DFT results

Calculations on rhombohedral SrZrO3 (R3m, #160) with PBE (remark: doubtful: the cell is unstable against strain in DFT) yield a C11 of 233.3 GPa, a C12 of 110.8 GPa, a C13 of 91.09 GPa, a C33 of 203.8 GPa and a C44 of -937.6 GPa.